| Compound | Space group | Case | Theory | Result |
|---|---|---|---|---|
| yttrium scandium nitride Y2Sc3N5 | C2/m | Sc-site Hf (HfSc) (site 1 of 2), 1/9 substitution | DFT (PBEsol) | cell length a 10.85 Å; b-axis length 3.276 Å; c 8.042 Å; average bond length at the dopant site (6 nearest neighbors) 2.239 Å; relative change in volume per atom -0.323 % |
| ordered Si0.5Sn0.5 | Pmm2 | Sn-site As (AsSn) (site 3 of 4), dopant: As, 6.25% | DFT (PBE) | cell length a 4.248 Å; b-axis length 4.296 Å; c 12.11 Å; average bond length at the dopant site (4 nearest neighbors) 2.618 Å; relative change in volume per atom -0.850 % |
| hafnium carbide Hf6C5 | C2/m | C-site Cl (ClC) (site 3 of 3), dopant: Cl, 6.67% | DFT (r2SCAN) | cell length a 5.743 Å; b-axis length 9.895 Å; c 5.720 Å; average bond length at the dopant site (6 nearest neighbors) 2.498 Å; relative change in volume per atom 1.926 % |
| yttrium iridium cobalt silicide YIrCoSi2 | I-4m2 | - | DFT (PBE) | cell length a 3.974 Å; c 9.952 Å; crystallographic density Dx 8.372 g cm⁻³; avg. NN distance rNN 2.496 Å; shortest nearest-neighbor distance 2.353 Å |